DFT results

[LDA on r2SCAN+rVV10 geometries] free-standing (001) slab of polar orthorhombic (Pca21) ZrO2 with 6 cation layers, c polar, 53 Å² 1×2 cell, 2 × (OH⁻ on the P+ surface, H⁺ on the P− surface), 1 Be replacing Zr in the outermost cation layer at P+, 1 oxygen vacancy per cell (remark: the same calculation in r2SCAN+rVV10 missed its lab check; includes a lasting rearrangement of the host; includes a rearrangement of a face with the dopants in the middle): Be segregation energy relative to the film center, negative when favorable = -0.679 eV per Be